Relaxed structures from a DFT study of O3 adsorbed on α-quartz SiO2(0001) with 9.7 F per nm²

They can include metastable forms and reference structures, such as a clean host or a free molecule. Learned potentials proposed many of the starting structures, and made any amorphous part.

A slab (F14H14O73Si35), relaxed in r2SCAN+rVV10 with the first 56 atoms held:
136
Lattice="12.8783 0 0 -6.4392 11.153 0 0 0 27" pbc="T T F"
O 4.898 0.035 5
H 0.004 0.703 5.009
O 0.299 1.628 5
H 8.283 2.296 5.009
O 8.578 3.221 5
H 3.683 3.89 5.009
O 3.978 4.815 5
H -0.916 5.483 5.009
O -0.621 6.408 5
H 7.363 7.076 5.009
O 7.658 8.001 5
H 2.764 8.669 5.009
O 3.058 9.595 5
H -1.836 10.263 5.009
H 6.634 0.006 5.192
H 2.035 1.599 5.192
H 10.314 3.192 5.192
H 5.714 4.786 5.192
H 1.115 6.379 5.192
H -3.485 7.972 5.192
H 4.794 9.565 5.192
O 7.541 0.274 5.441
O 2.942 1.867 5.441
O -1.658 3.46 5.441
O 6.621 5.053 5.441
O 2.022 6.647 5.441
O -2.578 8.24 5.441
O 5.701 9.833 5.441
Si 4.106 0.968 6.098
Si -0.493 2.562 6.098
Si 7.786 4.155 6.098
Si 3.187 5.748 6.098
Si -1.413 7.341 6.098
Si 6.866 8.935 6.098
Si 2.267 10.528 6.098
O 9.677 0.513 6.697
O 5.077 2.107 6.697
O 0.478 3.7 6.697
O 8.757 5.293 6.697
O 4.157 6.887 6.697
O -0.442 8.48 6.697
O -5.042 10.073 6.697
O -0.869 1.538 7.291
O 7.41 3.131 7.291
O 2.81 4.724 7.291
O -1.789 6.317 7.291
O 6.49 7.911 7.291
O 1.891 9.504 7.291
O -2.709 11.097 7.291
Si 10.744 0.739 7.89
Si 6.144 2.333 7.89
Si 1.545 3.926 7.89
Si -3.054 5.519 7.89
Si 5.224 7.113 7.89
Si 0.625 8.706 7.89
Si -3.974 10.299 7.89
O 6.64 0.921 8.491
O 2.039 2.513 8.487
O 10.32 4.107 8.49
O 5.721 5.702 8.49
O 1.12 7.294 8.491
O -3.478 8.887 8.491
O 4.802 10.48 8.489
O 10.046 1.575 9.086
O 5.446 3.169 9.086
O 0.847 4.762 9.086
O 9.127 6.355 9.086
O 4.524 7.948 9.085
O -0.074 9.542 9.086
O -4.671 11.135 9.086
Si 1.715 1.478 9.686
Si 9.994 3.07 9.687
Si 5.395 4.664 9.687
Si 0.795 6.257 9.688
Si -3.805 7.85 9.687
Si 4.475 9.444 9.685
Si -0.127 11.038 9.687
O 4.847 0.151 10.302
O 0.249 1.742 10.302
O 8.528 3.336 10.302
O 3.928 4.928 10.301
O -0.668 6.524 10.308
O 7.607 8.113 10.301
O 3.007 9.711 10.297
O 7.401 0.075 10.867
O 2.806 1.68 10.861
O -1.796 3.263 10.867
O 6.482 4.855 10.867
O 1.886 6.449 10.866
O -2.715 8.043 10.866
O 5.561 9.634 10.866
Si 4.107 0.966 11.488
Si -0.488 2.557 11.489
Si 7.79 4.149 11.49
Si 3.193 5.743 11.488
Si -1.41 7.338 11.493
Si 6.872 8.932 11.488
Si 2.272 10.525 11.485
O 9.685 0.504 12.096
O 5.085 2.092 12.104
O 0.488 3.688 12.099
O 8.763 5.282 12.1
O 4.167 6.875 12.097
O -0.436 8.469 12.11
O -5.033 10.065 12.091
O -0.869 1.546 12.686
O 7.41 3.136 12.685
O 2.813 4.731 12.685
O -1.792 6.326 12.69
O 6.491 7.921 12.686
O 1.896 9.509 12.681
O -2.724 11.109 12.678
Si 10.807 0.648 13.242
Si 6.211 2.236 13.246
Si 1.612 3.833 13.243
Si -2.994 5.429 13.247
Si 5.29 7.022 13.243
Si 0.704 8.601 13.239
Si -3.917 10.21 13.249
F 6.787 0.824 13.636
F 2.18 2.421 13.64
F 10.453 4.016 13.643
F 5.858 5.61 13.64
F 1.275 7.186 13.62
F -3.358 8.791 13.631
F 4.933 10.388 13.638
F 10.181 1.273 14.53
F 5.593 2.865 14.535
F 0.988 4.459 14.531
F 9.259 6.054 14.535
F 4.663 7.647 14.53
F 0.104 9.213 14.548
F -4.586 10.83 14.519
O -1.881 11.069 15.461
O -2.123 9.211 16.522
O -1.667 10.378 16.493

A slab (F14H14O73Si35), relaxed in r2SCAN+rVV10 with the first 56 atoms held:
136
Lattice="12.8783 0 0 -6.4392 11.153 0 0 0 27" pbc="T T F"
O 4.898 0.035 5
H 0.004 0.703 5.009
O 0.299 1.628 5
H 8.283 2.296 5.009
O 8.578 3.221 5
H 3.683 3.89 5.009
O 3.978 4.815 5
H -0.916 5.483 5.009
O -0.621 6.408 5
H 7.363 7.076 5.009
O 7.658 8.001 5
H 2.764 8.669 5.009
O 3.058 9.595 5
H -1.836 10.263 5.009
H 6.634 0.006 5.192
H 2.035 1.599 5.192
H 10.314 3.192 5.192
H 5.714 4.786 5.192
H 1.115 6.379 5.192
H -3.485 7.972 5.192
H 4.794 9.565 5.192
O 7.541 0.274 5.441
O 2.942 1.867 5.441
O -1.658 3.46 5.441
O 6.621 5.053 5.441
O 2.022 6.647 5.441
O -2.578 8.24 5.441
O 5.701 9.833 5.441
Si 4.106 0.968 6.098
Si -0.493 2.562 6.098
Si 7.786 4.155 6.098
Si 3.187 5.748 6.098
Si -1.413 7.341 6.098
Si 6.866 8.935 6.098
Si 2.267 10.528 6.098
O 9.677 0.513 6.697
O 5.077 2.107 6.697
O 0.478 3.7 6.697
O 8.757 5.293 6.697
O 4.157 6.887 6.697
O -0.442 8.48 6.697
O -5.042 10.073 6.697
O -0.869 1.538 7.291
O 7.41 3.131 7.291
O 2.81 4.724 7.291
O -1.789 6.317 7.291
O 6.49 7.911 7.291
O 1.891 9.504 7.291
O -2.709 11.097 7.291
Si 10.744 0.739 7.89
Si 6.144 2.333 7.89
Si 1.545 3.926 7.89
Si -3.054 5.519 7.89
Si 5.224 7.113 7.89
Si 0.625 8.706 7.89
Si -3.974 10.299 7.89
O 6.64 0.923 8.493
O 2.041 2.516 8.493
O 10.326 4.107 8.485
O 5.721 5.703 8.493
O 1.12 7.295 8.492
O -3.477 8.888 8.49
O 4.802 10.479 8.484
O 10.048 1.574 9.087
O 5.444 3.169 9.084
O 0.845 4.763 9.085
O 9.127 6.354 9.087
O 4.52 7.947 9.083
O -0.073 9.544 9.086
O -4.674 11.136 9.084
Si 1.712 1.477 9.688
Si 9.996 3.072 9.682
Si 5.392 4.663 9.686
Si 0.795 6.258 9.688
Si -3.805 7.85 9.686
Si 4.468 9.444 9.679
Si -0.129 11.039 9.69
O 4.846 0.156 10.306
O 0.244 1.743 10.298
O 8.527 3.343 10.285
O 3.925 4.927 10.299
O -0.669 6.526 10.308
O 7.604 8.115 10.294
O 3 9.716 10.286
O 7.395 0.076 10.875
O 2.796 1.666 10.871
O -1.8 3.264 10.866
O 6.478 4.849 10.87
O 1.886 6.449 10.865
O -2.718 8.042 10.867
O 5.552 9.634 10.861
Si 4.101 0.958 11.498
Si -0.491 2.558 11.486
Si 7.788 4.14 11.482
Si 3.192 5.742 11.488
Si -1.412 7.336 11.494
Si 6.866 8.936 11.478
Si 2.269 10.523 11.482
O 9.683 0.5 12.095
O 5.064 2.094 12.121
O 0.486 3.689 12.096
O 8.758 5.27 12.104
O 4.169 6.872 12.096
O -0.441 8.466 12.117
O -5.042 10.076 12.074
O -0.872 1.546 12.684
O 7.416 3.103 12.659
O 2.811 4.729 12.684
O -1.798 6.319 12.685
O 6.489 7.929 12.68
O 1.897 9.501 12.673
O -2.72 11.086 12.681
Si 10.806 0.646 13.24
Si 1.609 3.832 13.242
Si -2.995 5.419 13.245
Si 5.294 7.025 13.239
Si 0.704 8.599 13.241
Si -3.93 10.201 13.236
Si 6.195 2.256 13.254
F 2.173 2.418 13.639
F 10.456 4.008 13.639
F 5.872 5.617 13.634
F 1.274 7.181 13.614
F -3.403 8.77 13.619
F 4.937 10.387 13.636
F 6.732 0.847 13.702
F 10.18 1.27 14.528
F 5.605 2.962 14.517
F 0.984 4.458 14.53
F 9.26 6.042 14.536
F 4.665 7.648 14.526
F -4.599 10.828 14.505
F 0.117 9.215 14.55
O 3.971 1.155 15.815
O -2.237 10.165 15.834
O 4.074 0.089 16.473

A slab (F14H14O73Si35), relaxed in r2SCAN+rVV10 with the first 56 atoms held:
136
Lattice="12.8783 0 0 -6.4392 11.153 0 0 0 27" pbc="T T F"
O 4.898 0.035 5
H 0.004 0.703 5.009
O 0.299 1.628 5
H 8.283 2.296 5.009
O 8.578 3.221 5
H 3.683 3.89 5.009
O 3.978 4.815 5
H -0.916 5.483 5.009
O -0.621 6.408 5
H 7.363 7.076 5.009
O 7.658 8.001 5
H 2.764 8.669 5.009
O 3.058 9.595 5
H -1.836 10.263 5.009
H 6.634 0.006 5.192
H 2.035 1.599 5.192
H 10.314 3.192 5.192
H 5.714 4.786 5.192
H 1.115 6.379 5.192
H -3.485 7.972 5.192
H 4.794 9.565 5.192
O 7.541 0.274 5.441
O 2.942 1.867 5.441
O -1.658 3.46 5.441
O 6.621 5.053 5.441
O 2.022 6.647 5.441
O -2.578 8.24 5.441
O 5.701 9.833 5.441
Si 4.106 0.968 6.098
Si -0.493 2.562 6.098
Si 7.786 4.155 6.098
Si 3.187 5.748 6.098
Si -1.413 7.341 6.098
Si 6.866 8.935 6.098
Si 2.267 10.528 6.098
O 9.677 0.513 6.697
O 5.077 2.107 6.697
O 0.478 3.7 6.697
O 8.757 5.293 6.697
O 4.157 6.887 6.697
O -0.442 8.48 6.697
O -5.042 10.073 6.697
O -0.869 1.538 7.291
O 7.41 3.131 7.291
O 2.81 4.724 7.291
O -1.789 6.317 7.291
O 6.49 7.911 7.291
O 1.891 9.504 7.291
O -2.709 11.097 7.291
Si 10.744 0.739 7.89
Si 6.144 2.333 7.89
Si 1.545 3.926 7.89
Si -3.054 5.519 7.89
Si 5.224 7.113 7.89
Si 0.625 8.706 7.89
Si -3.974 10.299 7.89
O 6.639 0.922 8.492
O 2.042 2.515 8.49
O 10.323 4.107 8.488
O 5.721 5.702 8.491
O 1.119 7.294 8.491
O -3.479 8.887 8.492
O 4.803 10.48 8.487
O 10.046 1.574 9.086
O 5.445 3.169 9.085
O 0.844 4.762 9.085
O 9.128 6.354 9.087
O 4.52 7.947 9.083
O -0.074 9.543 9.086
O -4.67 11.137 9.086
Si 1.718 1.479 9.688
Si 9.995 3.071 9.684
Si 5.393 4.664 9.686
Si 0.791 6.257 9.686
Si -3.809 7.849 9.686
Si 4.47 9.443 9.681
Si -0.128 11.038 9.689
O 4.847 0.151 10.307
O 0.251 1.743 10.302
O 8.527 3.34 10.294
O 3.925 4.93 10.297
O -0.675 6.525 10.303
O 7.598 8.107 10.291
O 3.002 9.714 10.289
O 7.399 0.076 10.869
O 2.807 1.676 10.866
O -1.796 3.262 10.865
O 6.479 4.853 10.867
O 1.88 6.45 10.865
O -2.725 8.042 10.871
O 5.554 9.63 10.864
Si 4.107 0.963 11.496
Si -0.488 2.558 11.488
Si 7.788 4.147 11.485
Si 3.189 5.745 11.485
Si -1.415 7.338 11.489
Si 6.865 8.925 11.48
Si 2.272 10.525 11.482
O 9.687 0.501 12.094
O 5.083 2.085 12.121
O 0.486 3.69 12.099
O 8.762 5.28 12.097
O 4.164 6.878 12.093
O -0.438 8.469 12.102
O -5.035 10.057 12.075
O -0.869 1.546 12.684
O 7.414 3.127 12.675
O 2.811 4.734 12.683
O -1.795 6.328 12.688
O 6.489 7.917 12.681
O 1.897 9.504 12.674
O -2.73 11.099 12.681
Si 10.809 0.647 13.241
Si 1.61 3.837 13.243
Si -2.996 5.427 13.243
Si 5.287 7.022 13.239
Si 0.701 8.603 13.231
Si -3.942 10.224 13.248
Si 6.215 2.239 13.258
F 6.798 0.83 13.647
F 2.18 2.426 13.641
F 10.454 4.016 13.639
F 5.852 5.61 13.637
F 1.266 7.188 13.621
F 4.936 10.387 13.637
F -3.386 8.819 13.686
F 10.181 1.272 14.527
F 5.613 2.9 14.536
F 0.986 4.465 14.53
F 9.258 6.053 14.53
F 4.66 7.65 14.525
F 0.095 9.223 14.534
F -4.628 10.879 14.489
O 4.535 0.126 15.404
O -1.153 10.89 16.34
O 6.275 0.449 16.633

A slab (F14H14O73Si35), relaxed in r2SCAN+rVV10 with the first 56 atoms held:
136
Lattice="12.8783 0 0 -6.4392 11.153 0 0 0 27" pbc="T T F"
O 4.898 0.035 5
H 0.004 0.703 5.009
O 0.299 1.628 5
H 8.283 2.296 5.009
O 8.578 3.221 5
H 3.683 3.89 5.009
O 3.978 4.815 5
H -0.916 5.483 5.009
O -0.621 6.408 5
H 7.363 7.076 5.009
O 7.658 8.001 5
H 2.764 8.669 5.009
O 3.058 9.595 5
H -1.836 10.263 5.009
H 6.634 0.006 5.192
H 2.035 1.599 5.192
H 10.314 3.192 5.192
H 5.714 4.786 5.192
H 1.115 6.379 5.192
H -3.485 7.972 5.192
H 4.794 9.565 5.192
O 7.541 0.274 5.441
O 2.942 1.867 5.441
O -1.658 3.46 5.441
O 6.621 5.053 5.441
O 2.022 6.647 5.441
O -2.578 8.24 5.441
O 5.701 9.833 5.441
Si 4.106 0.968 6.098
Si -0.493 2.562 6.098
Si 7.786 4.155 6.098
Si 3.187 5.748 6.098
Si -1.413 7.341 6.098
Si 6.866 8.935 6.098
Si 2.267 10.528 6.098
O 9.677 0.513 6.697
O 5.077 2.107 6.697
O 0.478 3.7 6.697
O 8.757 5.293 6.697
O 4.157 6.887 6.697
O -0.442 8.48 6.697
O -5.042 10.073 6.697
O -0.869 1.538 7.291
O 7.41 3.131 7.291
O 2.81 4.724 7.291
O -1.789 6.317 7.291
O 6.49 7.911 7.291
O 1.891 9.504 7.291
O -2.709 11.097 7.291
Si 10.744 0.739 7.89
Si 6.144 2.333 7.89
Si 1.545 3.926 7.89
Si -3.054 5.519 7.89
Si 5.224 7.113 7.89
Si 0.625 8.706 7.89
Si -3.974 10.299 7.89
O 6.639 0.922 8.492
O 2.041 2.515 8.49
O 10.322 4.107 8.488
O 5.721 5.702 8.49
O 1.119 7.294 8.491
O -3.479 8.887 8.492
O 4.802 10.48 8.487
O 10.047 1.574 9.086
O 5.445 3.169 9.085
O 0.845 4.762 9.085
O 9.128 6.354 9.087
O 4.521 7.947 9.084
O -0.074 9.543 9.086
O -4.671 11.136 9.086
Si 1.717 1.478 9.688
Si 9.995 3.071 9.685
Si 5.394 4.664 9.686
Si 0.792 6.257 9.687
Si -3.808 7.849 9.687
Si 4.471 9.443 9.682
Si -0.127 11.038 9.689
O 4.849 0.151 10.309
O 0.251 1.742 10.303
O 8.529 3.338 10.297
O 3.927 4.93 10.3
O -0.673 6.523 10.305
O 7.601 8.108 10.295
O 3.004 9.712 10.292
O 7.401 0.077 10.868
O 2.807 1.676 10.865
O -1.795 3.263 10.865
O 6.482 4.854 10.866
O 1.882 6.45 10.865
O -2.722 8.042 10.87
O 5.557 9.632 10.863
Si 4.108 0.965 11.497
Si -0.487 2.558 11.489
Si 7.79 4.147 11.486
Si 3.191 5.746 11.487
Si -1.413 7.338 11.49
Si 6.867 8.928 11.481
Si 2.273 10.526 11.483
O 9.688 0.503 12.094
O 5.083 2.09 12.119
O 0.488 3.691 12.098
O 8.764 5.281 12.097
O 4.165 6.879 12.094
O -0.436 8.469 12.102
O -5.034 10.06 12.078
O -0.869 1.548 12.687
O 7.413 3.131 12.678
O 2.812 4.736 12.685
O -1.794 6.329 12.69
O 6.489 7.921 12.683
O 1.897 9.509 12.678
O -2.727 11.102 12.683
Si 10.809 0.648 13.242
Si 1.612 3.837 13.243
Si -2.995 5.428 13.244
Si 5.288 7.024 13.241
Si 0.702 8.604 13.232
Si -3.939 10.225 13.25
Si 6.21 2.247 13.259
F 2.182 2.425 13.64
F 10.456 4.016 13.64
F 5.856 5.612 13.637
F 1.269 7.19 13.622
F 4.937 10.389 13.637
F 6.79 0.837 13.655
F -3.382 8.819 13.683
F 10.18 1.272 14.528
F 5.604 2.915 14.532
F 0.986 4.463 14.53
F 9.257 6.053 14.531
F 4.66 7.651 14.527
F 0.094 9.223 14.535
F -4.619 10.877 14.495
O 4.555 0.151 15.41
O -1.105 10.938 16.333
O 6.307 0.524 16.608
